In2ZnRh4Fe (P4/mmm) / MACE-MPA-0 (machine-learned potential) / compression modulus 163 GPa
(001) GdS2 surface (P2_1/c), 7.8 Å thick film / HISS / magnetic moment per atom 2.33 μB/atom
Al3MgPd4 (Im-3m) / RPA@r²SCAN / enthalpy of formation -0.87 eV atom⁻¹
SnAg5Sc6, (001) thin film, approx. thickness: 7 Å, orientation: {110} (parent cubic basis), substitution: Cu for outermost Ag / HSE06 (remark: doubtful) / near-Fermi-level density of states (DOS, window half-width ≈ 0.2 eV) 0.785 states/eV per atom